Computed values

NaLiNb2O6 (R3), neutral Na_Li, calculated in a cell of 40 atoms
functional: DFT (PBE)
mean outward relaxation of the nearest neighbours around the defect: 0.079 Å
largest host-atom relaxation distance: 0.103 Å

ScHfFe4 (F-43m), neutral V_Sc, calculated in a cell of 24 atoms
functional: DFT (PBEsol)
mean outward relaxation of the nearest neighbours around the defect: -0.039 Å
largest host-atom relaxation distance: 0.213 Å

Ti4Nb3Al9 (P4/mmm), neutral Nb vacancy (site 2 of 2), 32-atom cell
functional: DFT (r2SCAN)
mean outward relaxation of the nearest neighbours around the defect: -0.035 Å
largest host-atom relaxation distance: 0.073 Å

alpha-SnSe, neutral V_Se, calculated in a cell of 32 atoms
functional: rVV10
mean outward relaxation of the nearest neighbours around the defect: -0.373 Å
largest host-atom relaxation distance: 0.452 Å

YScAl2N4 (P2/m), neutral V_Y, calculated in a cell of 32 atoms
functional: DFT (PBEsol)
mean outward relaxation of the nearest neighbours around the defect: 0.039 Å
largest host-atom relaxation distance: 0.143 Å

fcc Ag, neutral V_Ag, calculated in a cell of 27 atoms
functional: DFT (r2SCAN)
mean outward relaxation of the nearest neighbours around the defect: -0.035 Å
largest host-atom relaxation distance: 0.035 Å

LaTeCl (Pnma), neutral V_Te, calculated in a cell of 24 atoms
functional: DFT (PBEsol)
mean outward relaxation of the nearest neighbours around the defect: -0.020 Å
largest host-atom relaxation distance: 0.137 Å

GaAlSb2 (R3m), neutral Ga vacancy, 28-atom cell
functional: DFT (PBE)
mean outward relaxation of the nearest neighbours around the defect: -0.281 Å
largest host-atom relaxation distance: 0.296 Å

Ge5SiN8 (R-3m), neutral Ge vacancy (4-fold site), 28-atom cell
functional: DFT (PBEsol)
mean outward relaxation of the nearest neighbours around the defect: 0.151 Å
largest host-atom relaxation distance: 0.179 Å

ScGe2SbTe5 (P3m1), neutral Ge vacancy (site 2 of 2), 36-atom cell
functional: rev-vdW-DF2
mean outward relaxation of the nearest neighbours around the defect: -0.001 Å
largest host-atom relaxation distance: 0.462 Å

Mn2FeSi (Fm-3m), neutral V_Si, calculated in a cell of 32 atoms
functional: DFT (PBEsol)
remark: not the ground state
mean outward relaxation of the nearest neighbours around the defect: -0.090 Å
largest host-atom relaxation distance: 0.090 Å

tetragonal FeTe (P4/nmm), neutral Fe vacancy, 32-atom cell
functional: r²SCAN+rVV10
mean outward relaxation of the nearest neighbours around the defect: -0.036 Å
largest host-atom relaxation distance: 0.155 Å

AgCuI2 (P3m1), neutral Cu-on-Ag antisite, 36-atom cell
functional: DFT (PBEsol)
mean outward relaxation of the nearest neighbours around the defect: -0.175 Å
largest host-atom relaxation distance: 0.242 Å

NbW3S5Se3 (Cm), neutral S_Se (next to 3 W), calculated in a cell of 24 atoms
functional: PBE+D3(BJ)
mean outward relaxation of the nearest neighbours around the defect: -0.025 Å
largest host-atom relaxation distance: 0.036 Å

HfZrTi2N2 (Cmmm), neutral Hf vacancy, 24-atom cell
functional: DFT (r2SCAN)
mean outward relaxation of the nearest neighbours around the defect: 0.057 Å
largest host-atom relaxation distance: 0.102 Å

Li4Rh2ZnPb (R3m), neutral V_Li (site 4 of 4), calculated in a cell of 32 atoms
functional: DFT (PBEsol)
mean outward relaxation of the nearest neighbours around the defect: -0.063 Å
largest host-atom relaxation distance: 0.275 Å

AuSn2Sb2 (P-1), neutral Au_Sb, calculated in a cell of 30 atoms
functional: DFT (PBEsol)
remark: doubtful: the result may have an error that comes from the set-up or the analysis
mean outward relaxation of the nearest neighbours around the defect: 0.070 Å

TlVC2 (R3m), neutral Vac_C (3-fold site), calculated in a cell of 28 atoms
functional: DFT (PBE)
mean outward relaxation of the nearest neighbours around the defect: 0.134 Å
largest host-atom relaxation distance: 0.386 Å

PtPdSe4 (P2_1/c), neutral Pd_Pt, calculated in a cell of 24 atoms
functional: DFT (PBEsol)
mean outward relaxation of the nearest neighbours around the defect: 0.007 Å
largest host-atom relaxation distance: 0.019 Å

SiGe (Cm), neutral V_Ge (site 1 of 5), calculated in a cell of 30 atoms
functional: DFT (PBE)
mean outward relaxation of the nearest neighbours around the defect: -0.270 Å
largest host-atom relaxation distance: 0.408 Å

GeSi5N8 (Pm), neutral V_N (site 2 of 8), calculated in a cell of 28 atoms
functional: DFT (r2SCAN)
mean outward relaxation of the nearest neighbours around the defect: -0.092 Å
largest host-atom relaxation distance: 0.427 Å

B2 RuGa (Pm-3m), neutral Ru vacancy, 32-atom cell
functional: DFT (r2SCAN)
mean outward relaxation of the nearest neighbours around the defect: -0.013 Å
largest host-atom relaxation distance: 0.017 Å

GaAl4As4Sb (R3m), neutral Ga-on-As antisite (site 3 of 4), 40-atom cell
functional: DFT (PBEsol)
mean outward relaxation of the nearest neighbours around the defect: -0.005 Å
largest host-atom relaxation distance: 0.080 Å

rutile-type CoF2, neutral V_Co, calculated in a cell of 24 atoms
functional: DFT (PBEsol)
mean outward relaxation of the nearest neighbours around the defect: 0.171 Å
largest host-atom relaxation distance: 0.223 Å